Calculated properties

IrNiW6 (Pm-3)
functional: r2SCAN
energy of formation: 0.09 eV per atom

BrCl5Cs2Pb2 (Amm2)
functional: AM05
energy of formation: -1.46 eV per atom

CInVZr (P-3m1)
functional: r2SCAN
energy of formation: -0.60 eV per atom

Fe5Ir (Cmmm)
functional: rev-vdW-DF2
remark: doubtful: it includes the strain energy of another functional's geometry
energy of formation: 0.00 eV per atom

Ni2RhSc3 (P4/mmm)
functional: PBEsol
energy of formation: -0.66 eV per atom

As2GeMg2P2Pb (C2)
functional: PBEsol
energy of formation: -0.17 eV per atom

Cd2Be2SSe3 (P3m1)
functional: r2SCAN
energy of formation: -0.78 eV per atom

SSe2Zn3 (Cmc2_1)
functional: LDA
remark: doubtful: it includes the strain energy of another functional's geometry
energy of formation: -0.73 eV per atom

Co2Si3Ta (P-4m2)
functional: PBEsol
energy of formation: -0.53 eV per atom

AlReSn (P4/nmm)
functional: r2SCAN
energy of formation: 0.01 eV per atom

La3NbO7 (Cmcm)
functional: HSE06
energy of formation: -3.42 eV per atom

Al6Co2IrTi3 (Cmmm)
functional: HSE06
energy of formation: -0.55 eV per atom

IrMo4Pt3 (Amm2)
functional: PET-OMat-S (machine-learned potential)
energy of formation: -0.35 eV per atom

C4TaWZr2 (P2/m)
functional: r2SCAN
energy of formation: -0.74 eV per atom

Ag2AlSiZn4 (P-6m2)
functional: HSE06
remark: doubtful: it includes the strain energy of another functional's geometry
energy of formation: 0.21 eV per atom

GeO4Ti (I-4m2)
functional: r2SCAN+D3(BJ)-ATM
energy of formation: -2.54 eV per atom